Computed values

r2SCAN run on NaLiCuF6 (P312) finished: lattice constant a = 5.001 Å, lattice constant c = 4.882 Å, density = 3.258 g/cm³, mean distance to the nearest neighbour = 1.893 Å, shortest distance between two atoms = 1.822 Å
r²SCAN+D3(BJ) run on Sc2ZnSnN4 (Pm), neutral V_N defect (next to 3 Sc and 1 Sn), 32-atom cell, from the pure elements (remark: doubtful: it includes the strain energy of another functional's geometry) finished: defect formation energy = 3.1 eV